## Sr4SbP2 (space group I-42d, tetragonal), neutral P monovacancy, 28-atom simulation cell, with respect to the elemental phases
r2SCAN+D3(BJ)-ATM results
formation enthalpy: 0.3 eV

## (11-20)-oriented Zr2TiN surface (space group P63/mmc, hexagonal), 4.8 Å thick layer
HISS results
remark: doubtful: it includes the strain energy of another functional's geometry
surface formation energy: 2.2 J m-2

## Sr3NbFe2O9 (space group P-3m1, trigonal), neutral Sr monovacancy (site 2 of 2), simulation box of 45 atoms
PBEsol+DMFT results
highest long-lived on-site d-electron moment in the paramagnetic (PM) phase: 4.198 Bohr magnetons
instantaneous d-shell moment (maximum over sites): 4.296 Bohr magnetons

## MgCd5S6 (space group P3m1, trigonal), Se on the S site (site 2 of 6), substituted fraction x = 1/18
HSE06 hybrid DFT results
substitution energy: 0.1 eV

## Sn2SiTeSe2S (space group Cm, monoclinic)
HSE06 hybrid DFT results
remark: doubtful: the cell and its end members may not have kept one structure
alloy formation enthalpy from the Cm parent compounds Sn2SiSe3S and Sn2SiTe3S: -9.906 meV atom⁻¹

## K6MnTe4 (space group P63mc), neutral Te vacancy (8-fold site), 44-atom cell, from the pure elements
SOGGA results
remark: doubtful: it includes the strain energy of another functional's geometry
formation enthalpy: 3.4 eV

## Au2Cu3Zn3 (space group Pmmm, orthorhombic), neutral Zn antisite on the Au site, 32-atom simulation cell, with respect to the elemental phases
r2SCAN+SOC results
remark: doubtful: it includes the strain energy of another functional's geometry
formation enthalpy: 0.4 eV

## WTi2C2Si (space group P63/mmc, hexagonal), Ga on the Si site, substituted fraction x = 1/8
PBEsol+DMFT results
highest long-lived on-site d-electron moment in the paramagnetic (PM) phase: 0.088 Bohr magnetons
instantaneous d-shell moment (maximum over sites): 1.562 Bohr magnetons

## indium(I) selenide (In2Se) (space group P-3m1, trigonal)
DFT (PBEsol) results
calculated energy gap: 0.0 eV

## HfPdAgIn (space group F-43m, cubic)
HSE06 hybrid DFT results
remark: doubtful: it includes the strain energy of another functional's geometry
ΔH_f: -0.5 eV per atom

## In4Al3As2Sb5 (space group Cm), Zn substituting for Al (next to 4 Sb), 1 in 9
HSE06 hybrid DFT results
substitution energy: 0.8 eV

## Mg4Ag3In (space group P4/mmm)
HSE06 hybrid DFT results
density of states N(E) averaged over approximately E_F ± 0.4 eV: 0.232 states/eV per atom